formula & space group & theory & calculated energy gap [eV] \\
\hline
FeNTi$_2$ & P6$_3$/mmc & r2SCAN & 0.00 \\
Pb₂AlCl₇ & P31m & HSE06 & 4.41 \\
BeMgO$_2$ & Cmc2$_1$ & HSE06 & 6.78 \\
BrKRb & P$\bar{3}$m1 & r2SCAN+rVV10 & 0.00 \\
Y2Co12Ni5 & C2/m & r2SCAN & 0.00 \\
FeBe3 & P3m1 & r2SCAN & 0.00 \\
BrScTe & R3m & HSE06 & 1.74 \\
potassium tetrathioantimonate (K$_3$SbS$_4$) & I$\bar{4}$3m & HSE06 & 3.40 \\
disodium selenide (Na$_2$Se) & P$\bar{6}$2m & HSE06 & 2.36 \\
KAg3HgS3 & P-6c2 & r2SCAN+rVV10 & 1.03 \\
SbAsF8 & P21/m & HSE06 & 5.45 \\
NaFeF4 & I41/a & r2SCAN+U & 4.34 \\